Calculated properties

ωB97X-D3(BJ) run on gas-phase abstraction Pt(MeCp)(CH3)3 + H → Pt(cyclo[C(CH2)CHCHCHCH])(CH3)3 + H2 finished: reaction entropy at 298 K and 1 bar = 12.0 J/(mol K), zero-point contribution to the reaction enthalpy = -9.1 kJ/mol
r²SCAN+rVV10 run on (0001)-oriented 4H-SiC whose topmost Si atoms each carry one chemisorbed H, tetrakis(dimethylamido)hafnium adsorbed, A = 0.98 nm² per cell (remark: on the hexagonally stacked one of this polytype's two terraces) finished: shortest distance from the molecule's H to the surface's H = 2.32 Å, net Bader charge of the adsorbed molecule = -0.01 e
r2SCAN run on orthorhombic hafnium disilicide (Cmcm), single Si self-diffusion hop by the vacancy mechanism, Si(4c) → Si(4c) jump between equivalent sites, d = 2.58 Å, fractional displacement (-0.5, 0, -0.5), site with nearest neighbor Si at 2.58 Å (remark: not checked against measurements) finished: energy barrier = 0.82 eV
HISS run on N on O's site in amorphous In-Ga-Zn oxide (In:Ga:Zn = 3:1:2), at an O site originally bonded to Zn at 1.93 Å, In at 2.17 Å, Zn at 2.22 Å, In at 2.26 Å, Fermi level at the conduction band minimum, against ½N2 and ½O2 (remark: a learned potential made the glass; not checked against measurements, and a related check on crystals missed; one site in one model) finished: formation energy (charge +1) = 5.85 eV, formation energy (charge -1) = 4.23 eV
LC-ωPBE-D3(BJ)/SMD//B3LYP-D4 run on H3O⁺-mediated Si–N hydrolysis in the SiN_x cluster model Si(NH2)2F-NHSiH3 in aqueous acid, 6 additional explicit water molecules, 1 M etchant, associative mechanism (remark: this method missed its lab check) finished: Gibbs energy of the fourth transition state relative to the separated reactants (Si-O forms, 25 °C) = -42.1 kJ/mol, Gibbs energy of the fourth intermediate relative to the separated reactants (adduct, 25 °C) = -67.7 kJ/mol, Gibbs energy of the fifth intermediate relative to the separated reactants (adduct, 25 °C) = -45.7 kJ/mol, Gibbs energy of the sixth transition state relative to the separated reactants (2 H transfers, 25 °C) = -41.4 kJ/mol, Gibbs energy of the sixth intermediate relative to the separated reactants (adduct, 25 °C) = -98.1 kJ/mol, Gibbs energy of the seventh transition state relative to the separated reactants (Si-N breaks, 25 °C) = -72.7 kJ/mol
r²SCAN-D4//ωB97X-D3(BJ) run on gaseous CH2OH, name: hydroxymethyl radical (remark: this method's mean absolute error is over its lab check's limit; the ion is at best metastable) finished: adiabatic electron affinity = -0.42 eV
r²SCAN+rVV10 run on Al0.75Sc0.25N (wurtzite), Ca content 4.17% and Si content 4.17% of cation sites, fully relaxed Al32Sc12Si2Ca2N48 supercell, one special quasi-random structure finished: volume per cation site = 22.80 Å³, c/a ratio = 1.549, mean internal parameter u = 0.3918
r2SCAN run on an O vacancy with added N near the interface of amorphous Al2O3 on amorphous InGaZnO4, 1.4 Å into the amorphous Al2O3 from interface 2 (remark: one site in one model; a nearby site is lower; a lower state of another sort isn't counted; a lower structure may be missing; not checked against measurements) finished: passivation reaction energy (negative if exothermic) exchanging atoms with N2 molecules (Fermi level at mid-gap of amorphous InGaZnO4) = 2.27 eV, passivation reaction energy (negative if exothermic) from NH3, releasing 3/2 H2 (Fermi level at mid-gap of amorphous InGaZnO4) = 3.26 eV
PBEsol at r²SCAN's lattice run on elemental silicon-I, Pt_Si-H_i pair, charge 0, Cs symmetry, local vibrational mode: the 2nd highest of 3, a bend or wag of H across its bond to Pt finished: harmonic wavenumber (64-site cell, one k-point) = 569 cm-1
ωB97X-D3(BJ) run on gaseous Al(iBu)⁺, doublet, cation of: isobutylaluminium finished: Hirshfeld charge on the Al atom = 0.71 e, Hirshfeld charge on the isobutyl ligand = 0.29 e, Hirshfeld spin population on the Al atom = 0.59, Hirshfeld spin population on the isobutyl ligand = 0.41
r²SCAN+rVV10 run on wurtzite AlN with Ca on 16.7% of the cation sites and Ti on 16.7% of the cation sites, (0001) film at -3% biaxial strain, one quasi-random Al32Ca8Ti8N48 cell, single domain (remark: not checked against measurements) finished: piezoelectric constant e33 = 0.95 C/m², piezoelectric constant e31 = -0.73 C/m², piezoelectric constant e15 = -0.51 C/m², piezoelectric constant e31,f of a clamped film = -1.12 C/m²
RPBE//r²SCAN+rVV10 run on Cu (111), bare, reaction MoCl5 → MoCl4* + Cl*, A = 0.88 nm² per cell (remark: not checked against measurements) finished: reaction energy (from the separated reactants to the adsorbed products) = -0.78 eV